First-principles data

tetragonal Pb4MgSe4S (space group I4) was studied in PET-MAD-S 1.6 (machine-learned potential), where its elastic Debye temperature equals 197.4 K.

BaSrIn2I6 (space group R3) was studied in DFT-PBEsol, where its elastic Debye temperature equals 73.63 K.